We ran r2SCAN meta-GGA on Cu2HgSnS2Te2 (Fmm2, #42) and found that its volume per atom is 25.6 Å³/atom. We ran HSE06+D3(BJ) on Re3S5Te (Cm, #8) and found that its volume per atom is 17.4 Å³/atom.